* monoclinic VLi2O3 (space group Cc, #9), alternating spin-up and spin-down (001) planes: GGA-PBE maximum site-projected spin moment 0.542 μ_B, ΔE with respect to the FM-initialized state 98.68 meV per V atom
* tetragonal SnMnCu2O4 (space group I-42m, #121): GGA-PBE maximum site-projected spin moment 4.201 μ_B